At the r2SCAN+D3(BJ) level, a 2D form of trigonal magnesium gallium sulfide (Mg2Ga2S5) (P-3m1) (2L) shows an electron affinity of 3.82 eV.
According to PBEsol, a 2D form of F2O2U has an electron affinity of 6.46 eV.
At the r2SCAN level, a (100) slab of monoclinic rubidium potassium bismuth oxide (RbKBi2O4) (C2) (9.8 Å thick layer) shows an electron affinity of 2.81 eV.
According to HSE06, a (110)-cut slab of beryllium tin antimonide (BeSnSb2) (thickness ≈ 11 Å, indices referred to the ordered cell, P substituted for the outermost Sb) has an electron affinity of 4.60 eV.
At the r2SCAN+D3(BJ)-ATM level, a (11-20) slab of rhombohedral magnesium cadmium zinc telluride (MgCdZn2Te4) (R3m) (11.0 Å thick layer) shows an electron affinity of 3.45 eV.
At the LDA level, the (100) surface of Si2CGe (Fmm2) (7.0 Å film) shows an electron affinity of 4.40 eV.
At the LDA level, a 2D form of monoclinic BiS3Sb3Te3 (Pm) (1-layer slab) (remark: doubtful) shows an electron affinity of 4.68 eV.
At the HSE03 level, a (010) slab of orthorhombic calcium magnesium oxide (Ca2MgO3) (Immm) (11.6 Å thick layer) shows an electron affinity of 1.01 eV.